DFT results

Crystal  Symmetry  Theory  γ_surf [J/m^2]
Na₂Bi₄O₇ (110)  C2/c  DFT-r2SCAN  0.2